Computed values

surface step C2H4* + O* → CH2CH* + OH* on the (111) face of copper by optB88-vdW//rev-vdW-DF2 (remark: not checked against measurements) → reaction energy relative to isolated adsorbed species, without coadsorbate interactions 0.17 eV
Ge(111), with one Cl on each top Ge atom, etch step (*Ge)3GeCl + H(g) → (*Ge)2GeHCl + *Ge• (H• breaking the Ge-Ge back bond), 1.25 nm² cell by r2SCAN+rVV10 (remark: not checked against measurements; its electronic state is in doubt) → ΔE from the separated reactants to the product -0.72 eV
the reaction CH3C(O)CHCHCHCH* → CH3C(O)CHCCHCH* + H* on Ir(111) by r2SCAN+rVV10//rev-vdW-DF2 (remark: not checked against measurements) → reaction energy relative to isolated adsorbed species, without coadsorbate interactions -0.42 eV
the reaction CH3C(CH2)NC* → CH3C(CH2)N* + C* on Ni/Si-terminated NiSi(111) by r2SCAN+rVV10//rev-vdW-DF2 (remark: not checked against measurements; the surface itself rearranges) → reaction energy relative to isolated adsorbed species, without coadsorbate interactions -0.42 eV
surface step CH2C(O)CHC(CH2)O* + O* → CH2C(O)CHC(CH)O* + OH* on the (111) face of molybdenum by optB88-vdW//rev-vdW-DF2 (remark: not checked against measurements) → reaction energy relative to isolated adsorbed species, without coadsorbate interactions 0.64 eV
bare TiN(100) slab, reaction Mo(MeCp)(CO)2(NO) → O* + C8H7MoNO2* (Mo(MeCp)(CO)2(NO) = dicarbonyl(methylcyclopentadienyl)(nitrosyl)molybdenum) at a full inhibitor layer of acetylacetone (enol) (bound by Hacac → C5H7O2* + ½ H2; 3.4 per nm²), less one molecule per cell,, in-plane cell area 1.78 nm² by rev-vdW-DF2//r2SCAN+rVV10 (remark: not checked against measurements) → reaction energy before product desorption, relative to the separated reactants -2.06 eV
amorphous SiO2 surface with an OH density of 4.1 nm⁻², reaction [C7H17NO2Si]H* + MoCl5 → [C7H17NO2Si]MoCl4* + HCl at a full inhibitor layer of (3-aminopropyl)triethoxysilane (bound by APTES + H* → SiC7H18NO2* + C2H6O; 1.4 per nm²), in-plane cell area 1.45 nm² by r2SCAN+rVV10 (remark: not checked against measurements; one patch of a glass that a learned potential made; the separated products may be too high; the slab has a lower form) → ΔE_rxn (separated reactants → separated products) -0.29 eV
formation of MoO2* and H* from MoO(OH)* on the Mo/N-terminated β-Mo2N(001) slab by r2SCAN+rVV10//rev-vdW-DF2 (remark: this method puts whole depositions too far uphill) → reaction energy relative to isolated adsorbed species, without coadsorbate interactions -0.49 eV